First-principles data

compound & space group & functional & mean distance from P to its nearest neighbour [Å] \\
\hline
niobium diphosphide & C2/m, #12 & r²SCAN & 2.398 \\